Calculated properties

## clean Mo(110) compared with amorphous Ta2O5 with an OH density of 4.7 nm⁻², initial uptake of MoCl5 after the inhibitor ethanol (100 Pa; a layer with a one-molecule gap in each cell wherever it stays), precursor partial pressure 10 Pa
transition-state theory on optB88-vdW//r²SCAN+rVV10 (no better than guessing on published processes) results
remark: r2SCAN+rVV10 missed its lab check on sticking probabilities; first steps on ideal surfaces, not a film's selectivity; one patch of a glass that a learned potential made; the limits are for a further step that takes 1 s or no time; the slab has a lower form; this approach missed its lab check on selectivity; uptake on Mo(110) is rough; uptake on Ta2O5 is rough
lower limit of log10 of the uptake rate on Mo(110) over that on Ta2O5 (250 °C): 1.6
upper limit of log10 of the uptake rate on Mo(110) over that on Ta2O5 (250 °C): 2.6